Simulation summary

Crystal  Symmetry  Case  Theory  Remark  Result
(11-20) RbMgSbBr6 surface  No. 149  3.5 Å thick film  DFT-PBEsol  doubtful: the cell's symmetry or starting geometry may have kept it from a lower structure  calculated minimum direct energy gap 2.175 eV
(0001) Mg3Bi2 surface  No. 167  17.2 Å thick film  hybrid DFT (HSE06)  -  calculated minimum direct energy gap 0.743 eV
(001) YSeO3F surface  No. 14  3.5 Å thick film  DFT-PBEsol  -  calculated minimum direct energy gap 4.736 eV
(11-20) CsHSe surface  No. 160  16.8 Å thick film  hybrid DFT (HSE06)  -  calculated minimum direct energy gap 3.692 eV
(001) ScGa2AlO6 surface  No. 15  10.3 Å thick film  HISS  -  calculated minimum direct energy gap 5.321 eV
(010) Tl5BiSe4 surface  No. 12  8.6 Å thick film  hybrid DFT (HSE06)  -  calculated minimum direct energy gap 1.635 eV
Sc2Te3  No. 70  -  HSEsol  -  calculated minimum direct energy gap 0.621 eV
Pb7S5Se2  P-1  (110) surface, 8.2 Å film  HISS  -  calculated minimum direct energy gap 1.937 eV
(110) RbAlO2 surface  No. 122  7.9 Å thick film  hybrid DFT (HSE06)  -  calculated minimum direct energy gap 4.301 eV
TiP2S6  No. 146  2D form, 1L nanosheet  HSE06+D3  -  calculated minimum direct energy gap 2.421 eV; direction-averaged hole mass mh (harmonic mean) 1.010 m_0
CsAgTeS3  P21/c  (001) surface, 12.2 Å film  hybrid DFT (HSE06)  -  calculated minimum direct energy gap 0.559 eV
(100) In2GaAl2Sb5 surface  No. 119  4.5 Å thick film  hybrid DFT (HSE06)  -  calculated minimum direct energy gap 1.480 eV